Formula  System  Theory  Quantum efficiency at 193 nm [%]  Bandwidth-efficiency product [GHz]
alpha-quartz-type GaAsO₄  wavelength: 193, thickness: 1000, diameter: 30, bias: 2, gap: G0W0, bands: semilocal  a photodiode's simulation (drift-diffusion, with G0W0's gap and AMSET on r2SCAN's bands)  0.00  0.00